We ran r2SCAN on the (110) surface of gamma-copper(I) iodide (18.9 Å film) (remark: doubtful: it includes the strain energy of another functional's geometry) and found that its γ_surf is 0.1 J/m2.